| compound | symmetry | method | remark | highest-frequency Γ mode without LO–TO splitting [cm⁻¹] |
|---|---|---|---|---|
| LiH₂C₅O₄ | P1̄, no. 2 | r2SCAN | without LO-TO splitting | 3213 |
| CuAuAl2Se4 | I-42m | r2SCAN | without LO-TO splitting | 377 |
| ZnSnSi4O10 | P4/ncc | r2SCAN | has imaginary modes; without LO-TO splitting | 1238 |
| NdNiAl | P6̄2m, no. 189 | r2SCAN | without LO-TO splitting | 320 |
| C4H6FO6Tb | C2/m | r2SCAN+rVV10 | has imaginary modes; without LO-TO splitting | 3520 |
| Cu₂FeSiSe₄ | I4̄2m, no. 121 | r2SCAN | without LO-TO splitting | 396 |
| Ba₃MgSb₂O₉ | P3̄m1, no. 164 | r2SCAN | without LO-TO splitting | 741 |
| La₂In | P6̄m2, no. 187 | r2SCAN | has imaginary modes; without LO-TO splitting | 128 |
| Li2NiO2 | Immm | r2SCAN+U | without LO-TO splitting | 636 |
| AgGaGeO4 | I-4 | r2SCAN | without LO-TO splitting | 846 |
| PtCr2O8 | C2/m | r2SCAN+rVV10 | without LO-TO splitting | 1079 |
| SrCaMn(PO₄)₂ | P1̄, no. 2 | r2SCAN+U | without LO-TO splitting | 1138 |
| sodium diuranate (Na₂U₂O₇) | C2/m, no. 12 | r2SCAN | has imaginary modes; without LO-TO splitting | 823 |
| NH₄VO(PO₄)·H₂O | P2₁, no. 4 | r2SCAN+U+rVV10 | without LO-TO splitting | 3537 |
| L12 PdCu₃ | Pm3̄m, no. 221 | r2SCAN | without LO-TO splitting | 243 |
| cesium magnesium iodide (CsMgI₃) | P6₃/mmc, no. 194 | r2SCAN+rVV10 | without LO-TO splitting | 276 |
| huntite-type lanthanum iron borate | - | r2SCAN+U | without LO-TO splitting | 1307 |
| Ta₃Al₂C | P4₁32, no. 213 | r2SCAN | without LO-TO splitting | 707 |
| GaWMoO₆ | Pc, no. 7 | r2SCAN+U | without LO-TO splitting | 821 |
| BiInIrO₆ | P3̄1c, no. 163 | r2SCAN | without LO-TO splitting | 660 |
| Bi₂TeS₂ | R3m, no. 160 | r2SCAN+rVV10 | without LO-TO splitting | 244 |
| C₂H₁₂N₆O₈S₂Zn | I4̄2d, no. 122 | r2SCAN+rVV10 | has imaginary modes; without LO-TO splitting | 3656 |
| epsilon-cobalt | P4₁32, no. 213 | r2SCAN | without LO-TO splitting | 322 |
| Bi4MgS7 | Cm | r2SCAN+rVV10 | has imaginary modes; without LO-TO splitting | 338 |